Computed values

Crystal	System	Functional	Remark	z(20.8 fs) − z(0) for NH3 [Å]	z(41.8 fs) − z(0) for NH3 [Å]	z(65.8 fs) − z(0) for NH3 [Å]	z(91.3 fs) − z(0) for NH3 [Å]	z(119.8 fs) − z(0) for NH3 [Å]	z(149.8 fs) − z(0) for NH3 [Å]
a-Si3N4 with NH2 and NH (reconstructed) + 5.2 HF nm⁻²	recoil ejection of NH3 from the surface, 0.5899 eV recoil of NH3 as a whole along the outward surface normal, no covalent bonds to the surface, N 2.21 Å below the highest atom, 1.16 nm² cell, 0 K, single trajectory	r²SCAN molecular dynamics	may be off, as the trajectory didn't conserve energy well; a learned potential made the glass	0.53	1.02	1.53	2.01	2.51	3.01